Within LAK on r2SCAN geometries, an O atom (neighbours Ga at 1.85 Å (which has 4 O), Zn at 2.05 Å (5 O), Zn at 2.12 Å (5 O), In at 2.19 Å (5 O); 3.77 Å from the defect) at interstitial H (charge -1; as H on metal; nearest metals Zn at 1.6 Å, In at 1.9 Å, Zn at 2.6 Å, Ga at 3.0 Å and In at 3.3 Å) in a-InGaZnO₄ (remark: such values missed their lab check; a learned potential made the glass; usually not the lowest form at this charge) is found to have a C_Q (e²qQ/h) of ¹⁷O of -1.43 MHz and an EFG tensor asymmetry of 0.87.